At the ωB97M-V//ωB97X-D3(BJ) level, the fragmentation of gaseous MoFCl⁺ to MoCl⁺ and a neutral F atom (remark: not checked against measurements) shows a dissociation energy at 0 K of 4.35 eV.

According to PBE0-D3(BJ), the gas-phase reaction SiCl3N(C(CH3)(NCH(CH3)2))(CH(CH3)2) → CH3CH(CH3)NC(CH3)NC(CH3)CH3 + SiHCl3 has a magnitude of the transition state's imaginary frequency of 474 cm-1, a C-H distance in the transition state (breaking bond) of 1.682 Å, a Si-N distance in the transition state (breaking bond) of 2.936 Å and a Si-H distance in the transition state (forming bond) of 1.538 Å.

At the LDA level, La/Ta co-doped tetragonal ZrO₂ (P42/nmc) with 6.25% La and 6.25% Ta on the cation sites (clamped to the polar phase's (001) plane at 0% biaxial strain, in its own lowest orientation, one quasi-random Zr28La2Ta2O64 cell) (remark: not checked against measurements) shows a mean optical permittivity of 5.54.

At the B3LYP-D4/C-PCM level, the first transition state in the aqueous cleavage of the Si-O bond of Si(OH)-O at a bridgehead of the cage Si(OSiH2O)3SiH (a cluster model of SiO2) by HF (3 further explicit waters, etchant at 1 mol/L, associative path; at this point: Si-F forms and H transfer) shows a Si-O distance (bond to the leaving group) of 1.642 Å, a magnitude of the imaginary frequency of 184 cm-1, a Si-F distance (forming bond) of 2.217 Å and an angle between the forming bond and the bond to the leaving group of 81 degrees.

According to r²SCAN, an O atom (bonded to 2 In and 1 Zn at 1.91 to 2.19 Å) in low-density a-InGaZnO₄ (ρ = 5.53 g/cm³) (defect-free, quenched sample 6) (remark: such values missed their lab check; a learned potential made the glass; the sign means little, as η is near 1) has a quadrupole coupling C_Q of ¹⁷O of 2.01 MHz and a field-gradient asymmetry η of 0.93.

According to r²SCAN, a free-standing 2.31 nm thick (100) film of Ir (space group Fm-3m) (12 atomic layers, 300 K, current along [011]) (remark: not checked against measurements) has a ballistic conductance per width (Fermi level shifted by -0.2 eV) of 47.1 G₀/nm, a ballistic conductance per width (Fermi level shifted by -0.1 eV) of 46.0 G₀/nm, a ballistic conductance per width (Fermi level shifted by +0.1 eV) of 49.3 G₀/nm and a ballistic conductance per width (Fermi level shifted by +0.2 eV) of 49.5 G₀/nm.

According to r2SCAN+rVV10, the reaction Si-N + NH3 → Si-NH2 + H-N of one molecule with one Si-N bond in Si₃N₄ in the amorphous state (at one 1.84 Å bond picked as typical, with the attacked Si bonded to 4 N, and the leaving N to 3 Si at angles of 102° and 118° to the bond) (remark: barely checked against measurements; a learned potential made the glass; other bonds change too; probably about 0.2 eV too low, to judge by coupled cluster on molecules; the highest of 2 saddles; a higher saddle may lie on the way) has a transition-state energy (relative to the free gas and the empty glass) of 2.32 eV.

At the r2SCAN+rVV10 level, iPrOH adsorbed on dried amorphous SiO2, with strained, exposed Si and 1.4 free OH per nm² (coverage 0.69 per nm², intact) (remark: one small patch, and a learned potential made the glass; the surface is metastable, as it has a lower form; at best metastable, as a reacted form is lower in r2SCAN+rVV10) shows a shortest bond from adsorbate O to surface Si of 1.82 Å, a largest change in C-O bond length on adsorption of 0.068 Å, a largest change in C-H bond length on adsorption of -0.013 Å and a largest change in C-C bond length on adsorption of -0.011 Å.

At the r2SCAN + T-matrix and Boltzmann transport level, Si on In's site in zinc-blende InP (space group F-43m) (charge +1, no free-carrier scattering, 1e20 defects/cm³) (remark: this method missed its lab check on dopants that give free carriers) shows a mean phonon-defect scattering rate from the mass change alone (0.5 THz) of 0.028 ns⁻¹, a mean phonon-defect scattering rate from the mass change alone (1 THz) of 0.51 ns⁻¹, a mean phonon-defect scattering rate from the mass change alone (1.5 THz) of 3.4 ns⁻¹, a mean phonon-defect scattering rate from the mass change alone (2 THz) of 16 ns⁻¹ and a mean phonon-defect scattering rate from the mass change alone (3 THz) of 89 ns⁻¹.

At the r²SCAN level, a freestanding 1.18-nm-diameter nanowire oriented along the [0001] direction of molybdenum phosphide (space group P-6m2) (24 atoms per repeat, as Mo12P12, 300 K, current along the wire) (remark: not checked against measurements; another spin state competes) shows a ballistic conductance of 9.29 G₀, a ballistic conductance per cross-sectional area of 0.661 ×10¹⁵ S/m², a ratio to the bulk's ballistic conductance per area of 0.900 and a ratio to the bulk's conductivity (at the same constant relaxation time) of 0.615.

At the PBEsol ΔSCF on r2SCAN+rVV10 geometries level, a Si atom (in C3H7Cl2Si; bonded to C and 2 Cl, and to 2 O of the surface) of the adsorbed product of the step O-H* + Si(nPr)Cl3 → O-Si(nPr)Cl2* + HCl on hydroxylated monoclinic HfO2(-111), with 2.3 terminal OH and 2.3 bridging OH per nm² (coverage 0.76 per nm²) (remark: not checked against measurements; the product may have lower forms) shows a core-level Si 2p3/2 binding-energy shift (relative to Si bonded to C and 3 Cl in gaseous Si(nPr)Cl3) of -2.03 eV.

According to transition-state theory on r2SCAN-D4//PBE0-D3(BJ), the gas-phase reaction Ti(C5Me5)(OMe)3 + HF → TiF(OMe)3 + C5Me5H (remark: not checked against measurements; the barrier from the reactants' complex may be much higher) has a log10 of the rate per molecule in s⁻¹ under 100 Pa of the co-reactant (200 °C) of -2.8, a log10 of the rate per molecule in s⁻¹ under 100 Pa of the co-reactant (300 °C) of -1.9 and a log10 of the rate per molecule in s⁻¹ under 100 Pa of the co-reactant (400 °C) of -1.2.

At the RPBE//rev-vdW-DF2 level, the reaction HCO* → CO* + H* on Al-terminated RuAl(100) shows an activation barrier from the adsorbed reactant of 0.41 eV.

At the r²SCAN level, N-decorated O vacancy near the interface of amorphous Al₂O₃ on amorphous SiO₂ (1.2 Å into the amorphous Al2O3 from interface 1) (remark: one site in one model; the same calculation in HSE06 missed its lab check) shows a transition level above valence band of amorphous Al2O3 (0/-1) of 1.49 eV.

At the vdW-DF2 level, BuSH adsorbed on Ru(0001), with a full layer of H in fcc hollows (coverage 0.99 per nm², intact) (remark: not checked against measurements) shows an adsorption energy (negative if bound) of -0.50 eV.

According to r²SCAN, an O atom (bonded to 2 In, 1 Ga and 1 Zn; 2.74 Å from the defect) at an O vacancy (charge 0; the missing O was bonded to 2 In and 1 Ga; nearest metals In at 1.5 Å, In at 1.6 Å, Ga at 2.9 Å, Ga at 3.1 Å and In at 3.4 Å) in amorphous mixed oxide of indium, gallium and zinc in the atomic proportions 3:1:2 (remark: such values missed their lab check; a learned potential made the glass; it may ionize in a larger cell; includes a lasting rearrangement of the glass) has a quadrupole coupling C_Q of ¹⁷O of 2.75 MHz and a field-gradient asymmetry η of 0.62.

According to optB88-vdW//rev-vdW-DF2, adsorbed N₂ on the Si-terminated (011) facet of IrSi (axes chosen so that b < a < c) (remark: the same calculation in rev-vdW-DF2 missed its lab check on binding energies) has a harmonic free energy of adsorption at 10 Pa (200 °C) of 0.72 eV, a harmonic free energy of adsorption at 10 Pa (300 °C) of 0.89 eV and a harmonic free energy of adsorption at 10 Pa (400 °C) of 1.06 eV.

At the HSE06 + Boltzmann transport with a constant mean free path level, RhGa₃ intermetallic (space group Cmcm) (r2SCAN structure, axes a < c < b) (remark: not checked against measurements) shows a transverse orbital magnetoresistance Δρ/ρ (averaged over three axes, with field times mean free path at 100 T nm) of 1.1 %, a transverse orbital magnetoresistance Δρ/ρ (averaged over three axes, with field times mean free path at 1000 T nm) of 38 %, a longitudinal orbital magnetoresistance Δρ/ρ (averaged over three axes, with field times mean free path at 100 T nm) of 0.63 % and a longitudinal orbital magnetoresistance Δρ/ρ (averaged over three axes, with field times mean free path at 1000 T nm) of 16 %.

According to CCSD(T)//PBE0-D3(BJ), the gas-phase reaction SiH2(NHtBu)2 + NH3 → SiH2(NH2)(NHtBu) + tBuNH2 (remark: not checked against measurements) has a reaction enthalpy at 298 K of 3.0 kJ/mol.

At the PBE0-D3(BJ)/SMD//B3LYP-D4 level, the aqueous cleavage of the Ge-Si bond of GeH-Si at a corner of a ten-atom cage cut from silicon and capped with H, as on a (111) face, with Si elsewhere (a cluster model of SiGe) by F⁻ (3 further explicit waters, etchant at 1 mol/L, direct path with no adduct) (remark: this method missed its lab check; the change with temperature is unreliable; ωB97M-V's barriers for Ge and SiGe are far above those from measured etch rates) shows a log10 of the Eyring rate per bond in s⁻¹ (80 °C, 1 mol/L of etchant) of -15.0.

At the r2SCAN+rVV10 level, (Gd, Ta) co-doped monoclinic Hf₀.₅Zr₀.₅O₂ (P21/c) with 6.25% Gd and 6.25% Ta on the cation sites (stress-free, one quasi-random Hf14Zr14Gd2Ta2O64 cell) (remark: not checked against measurements) shows a Hill bulk modulus of 169 GPa and a Hill shear modulus of 94 GPa.

According to r2SCAN+rVV10, Co(CO)₃(NO) adsorbed on OH-terminated amorphous Al₂O₃ (7.2 OH nm⁻²) (coverage 0.90 per nm², intact) (remark: not checked against measurements; one small patch, and a learned potential made the glass; the surface is metastable, as it has a lower form) has an adsorption energy (negative if bound) of -0.68 eV.

According to ωB97M-V//ωB97X-D3(BJ), the gas-phase ion-pair formation e⁻ + tBu-amd → (CH3)3CNCNC(CH3)3⁺ + CH3⁻ + e⁻ (parent molecule: the neutral radical of the N,N'-di-tert-butylacetamidinato ligand) (remark: not checked against measurements) has a thermochemical threshold energy at 0 K of 8.82 eV.

At the ωB97M(2) with measured sublimation enthalpies level, the reaction Rh(acac)(CO)2(g) + 3/2 CH3OH(g) → Rh(s) + 3/2 HCHO(g) + 3/2 C2H2(g) + 4 CO(g) + 7/2 H2(g) (acac: acetylacetonate) (remark: the same calculation in ωB97M-V missed its lab check) shows a reaction enthalpy at 298 K of 7.48 eV.

At the RPBE//rev-vdW-DF2 level, the I-transfer step from adsorbed SiI₂CH₃ to the Cu(111) surface, SiI₂CH₃* → SiICH₃* + I* (remark: not checked against measurements) shows a reaction energy (each species adsorbed separately) of 0.54 eV.

At the CCSD(T)//PBE0-D3(BJ) level, the gas-phase reaction InBr → In + Br (remark: not checked against measurements; spin-orbit coupling is treated only roughly) shows a bond dissociation enthalpy at 298 K of 370.6 kJ/mol.

At the scalar-relativistic Hartree-Fock level, an isolated system of one neutral fluorine atom and one neutral magnesium atom (lowest electronic state found, relative to the separate atoms) (remark: not checked against measurements) shows an interaction energy (1.5 Å apart) of -2.495 eV.

At the ωB97M-V//PBE0-D3(BJ) in PySCF level, the gas-phase reaction Cr(C6H6)(CO)3 → Cr(CO)3 + C6H6 (remark: not checked against measurements; unsure, as CCSD(T) disagrees; a ground state's spin is unsure) shows a bond dissociation enthalpy at 298 K of 255.9 kJ/mol.

At the optB88-vdW//r2SCAN+rVV10 level, the reaction PhPO3H2 → C6H6O3P* + H* (by C-H scission; PhPO3H2 = phenylphosphonic acid) on bare W(110) (1.13 nm² cell) (remark: not checked against measurements) shows a reaction energy (from the separated reactants to the adsorbed products) of -3.61 eV.

At the ωB97M-V//ωB97X-D3(BJ) level, the electron-impact fragmentation of TiF₂Cl₂ gas into the cation TiF₂Cl⁺ and the atomic anion Cl⁻ (remark: not checked against measurements) shows a thermochemical threshold energy at 0 K of 9.57 eV.

At the PBE0-D3(BJ)//ωB97X-D3(BJ) level, the gas-phase dissociative ionization e⁻ + NbO(OMe)2 → NbO(OMe) + OCH3⁺ (rearranged) + 2 e⁻ (remark: not checked against measurements) shows a thermochemical threshold energy at 0 K of 12.06 eV.

According to RPBE//rev-vdW-DF2, the reaction CHNH2* → NH2* + CH* on Si/Ti-terminated C54-TiSi2(131) (axes a < b < c) (remark: not checked against measurements) has a reaction energy (each species adsorbed separately) of -0.68 eV.